Compound  Symmetry  System  Theory  Theoretical band gap [eV]  lab value
InAu2AsSe4  P1  -  sX-LDA  1.1  -
MgIn2S4  P-42m  -  GW (G0W0 from PBE)  2.9  -
CuNi2AuN  P4/mmm  -  r²SCAN  0.0  -
ZrS2  Fd-3m  -  LAK  1.0  ZrS2 (C6, P-3m1): band gap = 1.68 eV (indirect)
MnFe2Si  Fm-3m  +1.6% biaxial strain in the (110) plane  r²SCAN  0.0  -
ZrSn2S4Se2  P3m1  at 2 GPa  OFR2  0.7  -
Cu4ZrS4  I-42m  -1.6% biaxial strain parallel to (110)  HISS  3.1  -
Sn4TeSeS6  R3m  -  B1WC  1.1  -
Na2TeSOF4  Cm  -  DD-RSH-CAM+SOC  5.8  -
Cs2Na2HgSb2  R-3m  -  DD-PBE0  1.6  -
SrLiO2  P4/mmm  keeping the SrAgO2 lattice  HSEsol+SOC  0.0  -
Y3ScO  Pm-3m  -  LAK  0.0  -